First-principles data

compound	symmetry	system	method	remark	surface energy σ [J m⁻²]
Li$_{3}$LaAs$_{2}$	P-3m1	(10-10) slab, thickness t = 11.2 Å	PBEsol	-	1.18
CaLa$_{2}$As$_{2}$	P4/mbm	(1 0 0) slab, thickness t = 12.0 Å	HSE06	doubtful: it includes the strain energy of another functional's geometry	1.29
MgSnF$_{6}$	R-3	(11-20) slab, thickness t = 5.3 Å	r²SCAN	doubtful: the cells may differ in a second way, such as a distortion that only some of them made, so their differences needn't come from the stated change	0.65
MgMo$_{4}$Ir$_{5}$	P4/mmm	(1 0 1) slab, thickness t = 11.0 Å	r2SCAN+rVV10	-	3.38
Y$_{2}$NiZn	P4/mmm	(1 1 0) slab, thickness t = 7.2 Å	LDA	doubtful: it includes the strain energy of another functional's geometry	1.30
ordered Rb$_{2}$S$_{0.5}$Se$_{0.5}$	P4/mmm	(1 0 1) slab, thickness t = 13.5 Å	PBEsol	-	0.16
LaTiSb$_{2}$	P4/nmm	(1 0 1) slab, thickness t = 11.9 Å	HSEsol	doubtful: it includes the strain energy of another functional's geometry	1.08
Hf$_{2}$ZrSiC$_{4}$	P3m1	(11-20) slab, thickness t = 8.7 Å	r2SCAN+SOC	doubtful: it includes the strain energy of another functional's geometry	1.76